According to rev-vdW-DF2, SiH(CH3)3(ads) → Si(CH3)3(ads) + H(ads) on Me-amd-precovered (3.1 nm⁻²) Ru(0001) (1.59 nm² cell, Me-amd: N,N'-dimethylacetamidinate) (remark: this method missed its lab check on clean surfaces' barriers; the barrier may be too high, as the path starts above the reactants' lowest state; the clean surface's cell may differ in width; the clean surface's value is doubtful) has an energy of the transition state less that on the clean surface, both relative to the gas of 1.04 eV.
At the r²SCAN+rVV10//rev-vdW-DF2 level, the reaction MoHCp(CO)3* → MoH(cyclo[CCHCHCHCH])(CO)3* + H* on Mo(110) precovered with 11.4 O per nm² (1.75 nm² cell) (remark: the same calculation in rev-vdW-DF2 missed its lab check on clean surfaces' barriers; the layer has a lower arrangement that the search missed; the barrier may be far too high, as the path may not begin at the reactant's lowest pose; it binds differently on the clean surface) shows an energy of the transition state less that on the clean surface, both relative to the gas of 3.27 eV.
According to rev-vdW-DF2, the reaction Ir(CH2CHCHCH2)(Cp)* → Ir(cyclo[CCHCHCHCH])(CH2CHCHCH2)* + H* on Ir(111) precovered with 1.9 (Cp) per nm² (1.61 nm² cell) (remark: this method missed its lab check on clean surfaces' barriers; the layer has a lower arrangement that the search missed; it binds differently on the clean surface) has an energy of the transition state less that on the clean surface, both relative to the gas of 0.03 eV.
At the r²SCAN+rVV10//rev-vdW-DF2 level, the Langmuir–Hinshelwood step H2O* + F* → HF* + OH* on the (111) surface of Rh precovered with 11.9 F per nm² (1.01 nm² cell) (remark: the same calculation in rev-vdW-DF2 missed its lab check on clean surfaces' barriers; the barrier may be too low, as DFT didn't follow the whole path; the slab's lower magnetic state isn't used; it binds differently on the clean surface) shows an energy of the transition state less that on the clean surface, both relative to the gas of 1.04 eV.